The (110) facet of As4BeIn6Se4 (space group P-42m) was studied in r2SCAN+rVV10 (remark: may be polar), where its E_surf equals 0.7 J/m2.
Within r2SCAN, for one domain at 0 K, Sc4TiO8 (space group Cm) is found to have a magnitude of d33 along [001] of 3.1 pC/N.